DFT results

crystal & space group & functional & result \\
\hline
La2MoO6 & I41/acd & r²SCAN & La root mean square displacement (1D RMSD) at 298 K 0.070 Å; Mo root mean square displacement (1D RMSD) at 298 K 0.088 Å; O root mean square displacement (1D RMSD) at 298 K 0.101 Å \\
NiCoMnF6 & P4_2nm & r2SCAN+U & Ni root mean square displacement (1D RMSD) at 298 K 0.079 Å; Co root mean square displacement (1D RMSD) at 298 K 0.081 Å; Mn root mean square displacement (1D RMSD) at 298 K 0.087 Å; F root mean square displacement (1D RMSD) at 298 K 0.109 Å \\